DFT results

A N$_{\mathrm{S}}$ center (site 1 of 3) in Nb$_2$PdS$_6$ [C2/m] (substituted fraction x = 1/18) was studied in HSE06+D3(BJ), where its substitution energy equals 2.93 eV.
Within r²SCAN+D3(BJ)-ATM, an Y$_{\mathrm{Ba}}$ center in ZrBaAs$_2$O$_8$ [C2/m] (substituted fraction x = 1/4) (remark: doubtful: the moment doesn't fit the electron count, so bands are partly filled on this k-mesh) is found to have a total spin magnetic moment of the cell of 0.613 μ_B and a largest on-site spin moment of 0.059 μ_B.